Q: What does r2SCAN give for Li2In2TeSe3 [C2]?
A: The m_h* (harmonic average over directions) is 0.469 m_e.